Simulation summary

crystal & space group & system & functional & remark & bulk modulus K [GPa] \\
\hline
CoAu4Cu3 & P3m1 & - & EAM (force field) & - & 150 \\
La4Pd5In & P4/mmm & - & SevenNet-l3i5 (machine-learned potential) & - & 69 \\
NiMn2NbO6 & P1 & - & DFT (r2SCAN) & - & 171 \\
Sr4Te3 & R-3m & - & MACE-MPA-0+D3(BJ) (machine-learned potential) & - & 25 \\
V2PdNi3 & P4/mmm & - & DFT (r2SCAN) & - & 217 \\
Pd3Ag2Pb & Cmmm & - & PET-OMat-S (machine-learned potential) & - & 111 \\
LiZrRhPb & F-43m & - & DFT (PBEsol) & - & 127 \\
Ga2Al4P3As3 & Pm & - & MACE-MPA-0+D3(BJ) (machine-learned potential) & - & 90 \\
NbNi8 & I4/mmm & - & SevenNet-l3i5 (machine-learned potential) & - & 193 \\
ordered CdSn0.5Ge0.5P2 & Ama2 & - & MACE-MPA-0 (machine-learned potential) & - & 56 \\
Au3Cu & Pm-3m & - & DFT (r2SCAN) & - & 155 \\
AlGeS3 & P-31m & fixed InGeS3 cell & rev-vdW-DF2 & doubtful: a control may not isolate what it is meant to, or may not be quite as described & 19 \\